At the r²SCAN level, CaSc2Pd3 [No. 123] shows a C11 of 128 GPa, a C12 of 73.9 GPa, a C13 of 63.8 GPa, a C33 of 132 GPa, a C44 of 31.3 GPa and a C66 of 37.4 GPa. At the r2SCAN+rVV10 level, Zn3InAlSe6 [No. 146] shows a mn* parallel to the (001) plane of 0.20 m_e and a me* along c of 0.17 m_e. At the r²SCAN level, WPt6Zn [No. 123] shows a ΔHf of -0.36 eV per atom. At the r²SCAN level, CrRh2 [I4/mmm] shows a ΔHf of -0.12 eV per atom. At the r2SCAN+U level, Na2Cr(CO3)(PO4) [No. 11] shows a hole effective mass along [010] of 20 m_e and a hole effective mass at 3° from the a axis of 39 m_e. At the r²SCAN level, Sr5Ge3F [No. 140] shows a Sr 4d contribution to N(EF) in states per eV per Sr atom of 0.29, a Ge 4s contribution to N(EF) in states per eV per Ge atom of 0.002, a Ge 4p contribution to N(EF) in states per eV per Ge atom of 0.79 and a F 2p contribution to N(EF) in states per eV per F atom of 0.008. At the r²SCAN level, K3NaRu2O8 [No. 15] shows a volume of 16.5 Å^3/atom. At the r²SCAN level, SrCa2Au2 [No. 127] shows a real part ε1 of the complex permittivity for 633 nm light of -11 and an imaginary part of the relative permittivity at 633 nm of 8.8. At the r²SCAN level, CrBe2 [No. 194] shows a modulus of rigidity of 168 GPa, a tensile modulus of 346 GPa, a Poisson ratio of 0.03, a mass per unit volume of 4.09 g/cm³, an inverse volume compressibility of 123 GPa and a universal anisotropy index (5G_V/GR + KV/KR − 6) of 0.01. Measurements on it find a density of 4.34 g/cm³ (X-ray density). At the r²SCAN level, Sr2Pd3Si [No. 166] shows a modulus of rigidity of 26.8 GPa, a tensile modulus of 73.0 GPa, a Poisson ratio of 0.36, a mass per unit volume of 7.29 g/cm³, an inverse volume compressibility of 87.5 GPa and a universal anisotropy index (5G_V/GR + KV/KR − 6) of 2.0. At the r2SCAN+rVV10 level, NaCaB5O6(OH)6·5H2O [No. 2] shows a ΔHf of -1.76 eV per atom. According to r²SCAN, Ag6MgS4 [P42/nmc] has a shortest Ag–S distance of 2.36 Å and a shortest Mg–S distance of 2.41 Å. According to r²SCAN, RhPt2Au [P4/mmm] has a ΔHf of 0.01 eV per atom. At the r²SCAN level, NaCuS2 [No. 58] shows a shortest Cu–S distance of 2.21 Å and a shortest Na–S distance of 2.85 Å. At the r2SCAN+U level, Ba2PbNpO6 [No. 12] shows a ΔHf of -2.82 eV per atom. According to r²SCAN, MnSi4P4 [No. 1] has a C24 of 28.4 GPa, a C25 of -20.3 GPa, a C26 of -11.4 GPa, a C34 of -14.1 GPa, a C35 of 13.5 GPa and a C36 of 2.7 GPa.